Calculated properties

Formula; Symmetry; System; Method; Remark; Result
HfAl2O5 (amorphous); -; reaction Al-O + HF → Al-F + H-O of one molecule with one Al-O bond, a single typical 1.74 Å bond between the attacked Al (bound to 4 O) and the leaving O (bound to 3 Al, angles to the bond 111° and 133°); r2SCAN+rVV10; "this method missed its lab check on reaction energies; a learned potential made the glass; other bonds change too; the search is unsure in glasses with a metal; the molecule splits at another bond first; the attacked bond doesn't fully break"; product-state energy with the free molecule plus empty glass as the zero of energy (negative = more stable) -0.35 eV
gaseous NiI⁻; -; triplet, anion of: nickel monoiodide; ωB97X-D3(BJ); a ground state's spin is unsure; "Ni Hirshfeld charge -0.46 e; I Hirshfeld charge -0.54 e; Hirshfeld spin population on the Ni atom 1.91; Hirshfeld spin population on the I atom 0.10"
aminated monoclinic HfO2(001), with 3.8 bridging NH2 and 3.8 bridging OH per nm²; -; etch step *Hf + *OH + HF(g) → *Hf-F + H2O(g) (HF turning OH into H2O), lateral cell area of 1.06 nm²; transition-state theory on HSE06-D3(BJ)//r2SCAN+rVV10; "not checked against measurements; the products lie above the transition state; the surface is metastable, as it has a lower form"; "log10 of the rate per empty site in s⁻¹ for gas-phase reactant at 1 Torr crossing the barrier at 250 °C 4.9; log10 of the rate per empty site in s⁻¹ for gas-phase reactant at 1 Torr crossing the barrier at 600 °C 3.7; log10 of the unimolecular rate constant in s⁻¹ at 25 °C, adsorbed state to transition state 10.9; log10 of the unimolecular rate constant in s⁻¹ at 250 °C, adsorbed state to transition state 11.3; log10 of the unimolecular rate constant in s⁻¹ at 600 °C, adsorbed state to transition state 11.5"
reaction Ru(Cp)* → Ru(cyclo[CCHCHCHCH])* + H* on Ru(0001) precovered with 3.9 CN per nm²; -; simulation cell of 1.02 nm² in the surface plane; rev-vdW-DF2; this method puts whole depositions too far uphill; ΔE of reaction with adsorbates at infinite separation 0.17 eV
amorphous In-Ga-Zn-O (In:Ga:Zn = 4:2:3); -; O atom (bonded to 3 In and 1 Zn at 2.09 to 2.35 Å), sample 6, generated by quenching, no defect introduced; HSE06 on r2SCAN geometries; "such values missed their lab check; a learned potential made the glass"; ¹⁷O C_Q -2.39 MHz
post-reactive complex for TaF5 + Al(C2H5)3 → Ta(C2H5)F4 + Al(C2H5)2F (ligand exchange, gas phase); -; S = 0; ωB97X-D3(BJ); -; "aluminum–fluorine distance for the bond that the reaction forms 1.84 angstrom; Al-F Mayer bond order (bond formed by the reaction) 0.54"
*Al(N(CH3)2)2F → *Al(N(CH3)2)F + *N(CH3)2 over γ-TiAl(110) (Al-terminated); -; -; rev-vdW-DF2; -; "Al-N bond length in the transition state (breaking bond) 2.90 angstrom; rigid-slab imaginary frequency at the first-order saddle point, given as a positive number 124 1/cm; q_ads(TS), net Bader charge -1.38 e; change in forward activation energy on including zero-point energy -0.03 eV"
β-Si3N4; -; Si vacancy defect, net magnetization 1 μB (q = -1), 0 μB (q = -2); hybrid DFT (HSE06); such values missed their lab check; "E_rel (q = -1, from the q = -2 geometry) 0.75 eV; electron–phonon coupling strength (Huang–Rhys factor) in charge state -1, from the geometry of charge state -2 12; energy of the effective phonon mode at charge -1, 1D configuration coordinate for the -1/-2 transition 54 meV; E_rel (q = -2, from the q = -1 geometry) 1.02 eV; electron–phonon coupling strength (Huang–Rhys factor) in charge state -2, from the geometry of charge state -1 16; energy of the effective phonon mode at charge -2, 1D configuration coordinate for the -1/-2 transition 55 meV"
gas-phase electron-impact dissociative ionization e + WSCl4 → WSCl3⁺ + Cl + 2e; -; -; r2SCAN-D4//ωB97X-D3(BJ); not checked against measurements; thermochemical threshold at 0 K 10.66 eV
O vacancy near the interface of La-doped HfO2/SiO2 on Si(001); -; 0.2 Å into the amorphous HfO2 from interface 2, the first interface of SiO2 with HfO2; TASK; "one site in one model; one charge is only metastable; includes a wider rearrangement of the stack; a lower structure may be missing; the same calculation in HSE06 missed its lab check"; "defect level (+2/+1) above E_V of silicon 2.18 eV; defect level (+2/0) above E_V of silicon 1.32 eV"
aqueous conversion of [Cu(C2O4)(H2O)4] (octahedral, doublet, ligand bound by 2 carboxyl O) to [Cu(C2O4)(H2O)2] (square planar, doublet, ligand bound by 2 carboxyl O); -; "balanced by liquid water; ligand, in any protonation state: oxalate"; ωB97M-V/SMD//B3LYP-D4 with no outer waters; not checked against measurements; ΔG°(25 °C) 5.0 kJ mol⁻¹
NiAl; Pm-3m; Cu on Al's site; LAK + defect scattering theory; not checked against measurements; residual resistivity increase per at.% of defects, dilute limit 1.58 μΩ cm per at.%